Q: What does r²SCAN give for Mo1 Nb1 Zr1 in I4mm?
A: The Nb–Mo nearest-neighbor distance is 2.72 Å and the Zr–Mo nearest-neighbor distance is 2.92 Å.

Task: estimate the r²SCAN result for Ba1 Co1 Ga1 Mg2 in P4/mmm.
Answer: Co–Ga nearest-neighbor distance 2.37 Å, Mg–Co nearest-neighbor distance 2.50 Å and Ba–Mg nearest-neighbor distance 3.45 Å

Task: estimate the r²SCAN result for WCrFe in Imma.
Answer: shortest Cr–Cr distance 2.31 Å, Cr–Fe nearest-neighbor distance 2.38 Å and W–Fe nearest-neighbor distance 2.75 Å

Task: estimate the r²SCAN result for GaTi5S8 in C2/m.
Answer: Ti–S nearest-neighbor distance 2.39 Å and Ga–S nearest-neighbor distance 3.32 Å

Task: estimate the r²SCAN result for Ge2 Ir1 Pd1 in Pmn2$_{1}$.
Answer: Pd–Ge nearest-neighbor distance 2.44 Å and Ir–Ge nearest-neighbor distance 2.49 Å

Q: What does r2SCAN+rVV10 give for As2 K2 P1 in Fmmm?
A: The As–P nearest-neighbor distance is 2.28 Å, the K–As nearest-neighbor distance is 3.39 Å and the K–P nearest-neighbor distance is 3.39 Å.

Task: estimate the r²SCAN result for Er2 N4 Tb1 Y1 in P2/m.
Answer: Er–N nearest-neighbor distance 2.42 Å, Y–N nearest-neighbor distance 2.44 Å and Tb–N nearest-neighbor distance 2.45 Å

Q: What does r²SCAN give for Al2 Co1 Fe4 in R$\bar{3}$m?
A: The shortest Fe–Fe distance is 2.31 Å, the Fe–Co nearest-neighbor distance is 2.39 Å and the Co–Al nearest-neighbor distance is 2.51 Å.

Q: What does r2SCAN+U give for CrW2O6 in P3?
A: The W–O nearest-neighbor distance is 1.90 Å and the Cr–O nearest-neighbor distance is 1.95 Å.

Q: What does r2SCAN+U give for Cr1 Cs2 O4 Rb1 in C2?
A: The Cr–O nearest-neighbor distance is 1.70 Å, the Rb–O nearest-neighbor distance is 2.64 Å and the Cs–O nearest-neighbor distance is 2.91 Å.

Q: What does r2SCAN+U give for Na4NiSeO6 in C2?
A: The Se–O nearest-neighbor distance is 1.83 Å, the Ni–O nearest-neighbor distance is 2.11 Å and the Na–O nearest-neighbor distance is 2.24 Å.

Task: estimate the r²SCAN result for FeCo6Ni5 in Immm.
Answer: shortest Ni–Ni distance 2.41 Å, shortest Co–Co distance 2.43 Å and Fe–Ni nearest-neighbor distance 2.47 Å